Calculated properties

Formula	Symmetry	Case	Theory	Remark	Formation energy [eV]
ordered Cd₀.₂₅Zn₀.₇₅S₀.₅Te₀.₅	Pm	V_{S}⁰ center (next to 2 Cd and 2 Zn), 32-atom supercell, elemental reference states	HSE	doubtful: it includes the strain energy of another functional's geometry	2.95